DFT results

With r2SCAN, we obtain for Sn at the Σ13 (510)[001] symmetric tilt grain boundary in bcc Mo (substituting for Mo 2.2 Å from the boundary plane, one solute atom per 0.76 nm²) (remark: this method missed its lab check) a segregation energy from a substitutional site in bulk Mo (negative if bound) of -0.69 eV.
Calculations on Cu-segregated Mo(110)/TiN(001) coincidence interface (areal solute density 1/0.84 nm⁻², commensurate 12:10 surface cells, θ = 26.2°, ε(TiN) = -1.9%, -4.1%) with r2SCAN (remark: not checked against measurements; an idealized interface, with no sites tried inside the TiN) yield a segregation energy from a substitutional site in bulk Mo (negative if bound) (most stable site) of -1.23 eV.